anatase-phase TiO<sub>2</sub> in which 2 Zn and 4 Sb replace Ti atoms in a cell of 12 formula units, lowest-energy config. found, stress σ = 0; DFT-LDA (remark: the same calculation in r2SCAN+rVV10 missed its lab check; these methods wrongly put other TiO2 phases below rutile); relative energy (rutile = 0): 103.9 meV per formula unit